Simulation summary

According to DFT (r2SCAN), BaSrHfTiO6 [Pmm2] (remark: doubtful) has a hole conductivity effective mass (directional harmonic mean) of 1.294 m_0.
According to GW (G0W0 from PBE), tetragonal PbTiO3 [P4mm] has a computed electronic band gap of 3.23 eV.
According to MACE-MPA-0 (machine-learned potential), MnFeCo₃Ni₃ [P4̄m2, No. 115] (at 6 GPa) has a cell volume per atom of 11.0 Å³ per atom.
At the PET-OMat-S (machine-learned potential) level, CoCu2Al [R3m] (remark: without LO-TO splitting) shows a top zone-centre optical mode of 326 cm-1.
According to rigid-ion Morse (force field), BST50 [P4mm, No. 99] (-1.2% uniaxial strain along [100]) has a cell volume per atom of 12.4 Å³ per atom.
At the DFT (PBEsol) level, MgZnO₂ [R3̄m, No. 166] (-3% biaxial strain in the (0001) plane) shows a computed electronic band gap of 2.72 eV. As measured, Mg0.5Zn0.5O (alloy) has a band gap of 4.5 eV (film, metastable solid solution).
At the DFT (LDA) level, HfTi₄Se₁₀ [P3̄m1, No. 164] (-3.6% biaxial strain in the (0001) plane) shows a density of states within about 0.4 eV of the Fermi energy of 0.338 states/eV per atom.
According to DFT (LDA), RuCoNi [I4mm, No. 107] has a density of states within about 0.2 eV of the Fermi energy of 1.611 states/eV per atom, an average Fermi velocity of 2.679 10⁵ m/s and a maximum site-projected spin moment of 0.000 Bohr magnetons.